DFT results

| Formula | Space group | Method | Result |
|---|---|---|---|
| CaSeO3·6H2O | R3 | r2SCAN+rVV10 | mh* along c 10 m_0 |
| Li4TcH5 | I4/m | DFT (r2SCAN) | m* of holes parallel to the (001) plane 3.4 m_0; mh* along c 0.89 m_0 |
| PuNb₂O₈ | C2/m, monoclinic | DFT (r2SCAN) | mh* at 26° from [101] 2.7 m_0; b-axis hole mass mh,b 6.3 m_0; mh* at 6° from [10−1] 20 m_0 |
| AgAl3As2Se2 | P-4m2 | DFT (r2SCAN) | m* of holes parallel to the (001) plane 0.92 m_0; mh* along c 1.8 m_0 |
| yttrium tantalate (YTaO₄) | P2₁/c, monoclinic | DFT (r2SCAN) | effective mass of holes at 4° to the c-axis 2.2 m_0; b-axis hole mass mh,b 2.4 m_0; hole mass 4° off the bc-plane normal 6.9 m_0 |
| Sm3SbO3 | C2/m | DFT (r2SCAN) | b-axis hole mass mh,b 0.12 m_0; hole mass 12° off the bc-plane normal 3.6 m_0; effective mass of holes at 12° to the c-axis 5.3 m_0 |
| KMgMnCl6 | C2/c | r2SCAN+U+rVV10 | effective mass of holes at 9° to the a-axis 3.8 m_0; b-axis hole mass mh,b 15 m_0; hole mass 9° off the ab-plane normal 25 m_0 |
| Mg3Fe4V6O24 | P-1 | r2SCAN+U | hole mass mh at 18° off the b-axis 5.8 m_0; mh* at 28° from [110] 10 m_0 |
| β-chromium arsenate | - | r2SCAN+U | mh* along c 2.8 m_0; b-axis hole mass mh,b 7.1 m_0; hole effective mass along the a axis 7.2 m_0 |
| K2Ag2NpS4 | C2/m | DFT (r2SCAN) | b-axis hole mass mh,b 0.54 m_0; effective mass of holes at 3° to the a-axis 2.8 m_0; hole mass 3° off the ab-plane normal 22 m_0 |
| LiCuPtO4 | Imma | DFT (r2SCAN) | hole effective mass along the a axis 0.84 m_0; mh* along c 2.7 m_0; b-axis hole mass mh,b 5.5 m_0 |
| In3TeCl7 | Cm | r2SCAN+rVV10 | b-axis hole mass mh,b 0.80 m_0; effective mass of holes at 5° to the a-axis 1.9 m_0; hole mass 5° off the ab-plane normal 4.3 m_0 |